Computed values

r2SCAN+rVV10 gives the reaction N-H* + B2H6 → N-B2H5* + H2 (first ligand exchange) on β-Si3N4(0001) with 6.0 NH2 and 6.0 NH per nm² (1.50 nm² cell) (remark: not checked against measurements) an E_ads before reaction (negative = bound) of -0.33 eV and an energy change from the separated reactants to the separated products, at the energetically preferred site found of -1.26 eV.
r2SCAN+rVV10 gives HfO2, antipolar o-phase (Pbca), Sn on 3.12% of cation sites, 3.12% of O sites vacant and uncompensated (no applied stress, one SQS realization with cell contents Hf31SnO62) an effective coordination number of tin of 3.8, an average length of bonds to Sn of 2.363 angstrom, an effective coordination number of hafnium of 6.7, an average length of bonds to Hf of 2.131 angstrom, an effective coordination number of oxygen of 3.4 and an average length of bonds to O of 2.130 angstrom.
r2SCAN-D4/SMD//B3LYP-D4 predicts that the transformation of Br2 plus In(OH)2(SbH2)(H2O) into SbH2Br plus InBr(OH)2(H2O) under aqueous conditions (1 M undissociated species in pure water, implicit solvent only) (remark: checked against only a few measurements) has a ΔG of reaction (25 °C) of -235.4 kJ/mol.
r2SCAN+rVV10 with PBEsol's Born charges and ε∞ gives rutile TiO2 with 2 Ga for Ti and 1 O vacancy in 8 formula units (lowest arrangement found, (101) film clamped to the lattice of SnO2, space group P1, the ideal rutile cell's axes, single domain at 0 K and fixed strain) (remark: this method missed its lab check; for one orientation of the dopants; the cell is polar, so this may be a frozen ferroelectric's response; undoped rutile TiO2 comes out much too soft) a directionally averaged static relative permittivity εr of 78.5, an out-of-plane static dielectric constant of 56.9, a total (electronic + ionic) dielectric constant along a of 87.1, a static dielectric constant along b of 86.4 and a static relative permittivity along the c axis of 62.1.
RPBE gives a substitutional Zn impurity (Zn_Nb) in niobium metal (Nb) (space group Im-3m, no. 229) (remark: the same calculation in PBEsol missed its lab check) a V_rel of -3.1 Å^3, a formation energy sensitivity to equibiaxial tensile strain in the (110) plane, ∂E_form/∂ε of 16 meV/% and a strain derivative of the defect formation energy under uniaxial tension along [100] of 9 meV/%.
CCSD(T)//ωB97X-D3(BJ) predicts that the gas-phase ion-pair formation e⁻ + Hf(OiPr) → Hf⁺ + OiPr⁻ + e⁻ (remark: not checked against measurements; an atom's spin-orbit lowering may be too small) has a thermodynamic energy threshold E_thr at 0 K of 10.05 eV.
ωB97M-V//ωB97X-D3(BJ) predicts that gaseous P(O)H (name: hydridooxophosphorus) has an energy change of the cation on relaxation from the neutral geometry of -0.01 eV and an anion energy change on optimisation from the neutral molecule's geometry of -0.10 eV.
ωB97M-V/SMD//B3LYP-D4 predicts that the aqueous reaction H2O2 + Si(OH)(GeH3)2(SiH3) → H2O + Si(OH)(GeH3)2(OSiH3) (undissociated molecules at 1 mol/L in pure water, no explicit solvent) (remark: checked against only a few measurements) has a ΔG of reaction (25 °C) of -519.1 kJ/mol and a change in electronic energy on reaction of -535.0 kJ/mol.
r2SCAN+rVV10 gives an unsupported 10-cation-layer Hf0.5Zr0.5O2 (100) slab cleaved from the tetragonal P42/nmc phase (indices defined for lattice constants 3.6, 3.6, 5.2 Å, hafnium and zirconium occupying alternate planes, nothing adsorbed) (remark: not checked against measurements; it may have no barrier to the lower form; only metastable) an effective co-ordination number of cation layer 1, counting inwards from each face and averaging the two of 5.5, an effective co-ordination number of cation layer 2, counting inwards from each face and averaging the two of 6.4, an effective co-ordination number of cation layer 3, counting inwards from each face and averaging the two of 7.1, an effective co-ordination number of cation layer 4, counting inwards from each face and averaging the two of 6.7 and an effective co-ordination number of cation layer 5, counting inwards from each face and averaging the two of 6.9.
rev-vdW-DF2 predicts that orthorhombic ruthenium diboride (remark: has imaginary modes) has a closest B–B separation of 1.815 angstrom, a shortest B-Ru interatomic distance of 2.165 angstrom and a closest Ru–Ru separation of 2.865 angstrom.
optB86b-vdW predicts that a bilayer of PtSSe (S-Pt-Se from the bottom) on H-MoTe2 in AbA CaB stacking (sites lettered from the bottom, anions in capitals, strained to a common lattice) (remark: not checked against measurements; sensitive to the choice of valence shells) has an energy with respect to AbA BcA stacking of 22.82 meV per unit cell and an interlayer spacing d (between the facing atomic planes) of 3.089 angstrom.
r2SCAN predicts that an In atom (bonded to 6 O; 3.77 Å from the defect) at an O vacancy (charge 0; the missing O was bonded to 2 In and 2 Ga; nearest metals In at 1.9 Å, Ga at 2.2 Å, In at 2.3 Å, Ga at 2.4 Å and In at 2.9 Å) in In-Ga-Zn oxide (amorphous, 3:2:1 metal atomic ratio) (remark: such values missed their lab check, which had only other elements; a learned potential made the glass) has a nuclear quadrupole interaction constant C_Q(¹¹⁵In) of 250 MHz and an EFG tensor asymmetry of 0.60.
B2GP-PLYP-D3(BJ)//ωB97X-D3(BJ) gives the gas-phase ion-pair formation e⁻ + TaCl(NMe2) → Ta(NMe2)⁺ + Cl⁻ + e⁻ (remark: not checked against measurements; a ground state's spin is unsure) a thermodynamic energy threshold E_thr at 0 K of 8.04 eV.
RPBE-D3//r2SCAN+rVV10 predicts that Si3H8 adsorbed on hydroxylated α-Al2O3(0001), with 15.3 bridging OH per nm² (coverage 0.73 per nm², intact) (remark: not checked against measurements) has an adsorption energy E_ads (negative = exothermic) of -0.53 eV.
HSE06 gives an Al dopant on a Hf site (Al_Hf) in baddeleyite-type hafnia (charge 0, spin 1/2, about C1 symmetry, nucleus: O with 1 Al at 1.85 Å and 2 Hf at 2.03 to 2.13 Å, 2.65 Å from the atom with the most spin) (remark: a lower, rearranged state exists) a ¹⁷O HFC principal value Aii (lowest in magnitude) of -0.82 MHz, an intermediate-magnitude principal value of the ¹⁷O hyperfine tensor of -0.89 MHz, a ¹⁷O A-tensor eigenvalue of largest magnitude of -19.3 MHz and a core contribution to the ¹⁷O Fermi contact term of 4.89 MHz.
HSE06 gives self-localized holes in the peroxide configuration (q = +2) in an amorphous Ga-Zn-O network with 5 Ga to every 1 Zn (located within a few Å of an O atom contributing to the VBM, whose bonds were originally 1.83 and 1.84 Å to Ga and 2.01 Å to Zn) (remark: a learned potential made the glass; not checked against measurements, and a related check on crystals missed; a single hole may be bound too weakly; one site in one model; a lower form of another sort isn't counted) an effective correlation energy U_eff of -1.63 eV.
r2SCAN predicts that (111) cleavage through a layer of interstitial H in copper (Cu) (space group Fm-3m, no. 225) (H coverage 6.03 atoms nm⁻² or 1 per 3 primitive 1×1 cells, no net cell charge, cleavage through a 2.06 Å interlayer gap) has a relaxed ΔW_sep per H atom (bulk-to-surface E_seg, negative if embrittling) of -0.76 eV and a relative change in relaxed work of separation with respect to the pure crystal of -23.3 %.
r2SCAN+rVV10 predicts that the band of the antisymmetric Si-H stretch of SiH3 bonded to Si (one mode per cell) at the reacting site after the step Si2H6(g) → Si2H5* + H* (at the two atoms of one dimer (bare Si and bare Si)) on clean Si0.25Ge0.75(001)-2×1 (2.5 nm² surface cell) (remark: not checked against measurements; this method's intensities are noisy on Si and Ge, and weak ones by twofold or more; the product may have lower forms) has an IIR per cell (E ⊥ surface) of 34 km/mol.
r2SCAN molecular dynamics gives the recoil ejection of N from the surface of bare AlN(10-10) (kick along the outward normal to the N atom, which has 3 N-Al bonds to the surface and is outermost, 0.93 nm² cell at 0 K, one trajectory after a recoil of 11.28 eV) a normal translational energy En of N at time 51.02 fs of 1.32 eV, a normal translational energy En of N at time 61.87 fs of 1.08 eV and a normal translational energy En of N at time 75.2 fs of 0.93 eV.
r2SCAN on r2SCAN+rVV10 geometries gives one H2 molecule in TiO2 in the amorphous state (remark: not checked against measurements; a learned potential made the glass; for the intact gas, which may also react with the glass; in some cells a lower path may be missing) an activation energy for permeation, from the gas phase to the top of the easiest path through the glass (median of 5 cells) of 1.57 eV and a 5-cell median of the bottleneck energy on the easiest diffusion path through the glass, relative to the most stable site of 1.30 eV.
r2SCAN+rVV10 predicts that the reaction SiH3* → SiH2* + H* (decomposition of an adsorbed fragment; the group's H moves to a surface Si atom that is three or more bonds from its site, and its Si atom bonds to a surface Si atom that is bonded to its site) at the two atoms of one dimer (Si-SiH3 and Si-H) on otherwise clean Si(001)-2×1 with one C atom replacing the atom at the nearest equivalent top site not bonded to the site (2.36 nm² supercell) (remark: a bare dimer is flat rather than buckled in some state; a structure isn't fully relaxed; its electronic state is in doubt) has a ZPE correction to the barrier of -0.06 eV.
rev-vdW-DF2 predicts that the bond scission of adsorbed CHCOH that gives CCOH* and H* on ruthenium (10-11) has a C-H bond length in the transition state (breaking bond) of 1.52 angstrom, an abs(ν_imag) at the TS, rigid slab of 846 cm^-1, a total net Bader charge of the adsorbed species in the TS geometry of -0.60 e and a zero-point energy contribution to the forward activation barrier of -0.14 eV.
PBEsol ΔSCF on r2SCAN geometries gives the H–O complex (H_i–O_i) in cubic indium(III) oxide (charge -1, atom: O with 1 H at 0.97 Å, 3 In at 2.19 to 2.20 Å and 3 O at 2.43 to 2.44 Å, part of the defect) (remark: such values missed their lab check) an O 1s binding energy shift with respect to the pristine bulk of 0.51 eV.
r2SCAN on r2SCAN+rVV10 geometries gives a surface C atom (bonded to 3 H, and to O of the adsorbate; 0.3 Å above the adsorbate-free surface's top heavy atom) beside reacted atomic O (turned into CH3O (with CH3 from the slab, on Si)) on α-cristobalite SiO2(101) with 4.9 Si-CH3 per nm² (coverage 0.61 per nm²) (remark: other products may be lower) a ground-state Bader charge of C of 0.49 e and a QTAIM charge of C in the presence of the core hole, including the hole's charge of -0.58 e.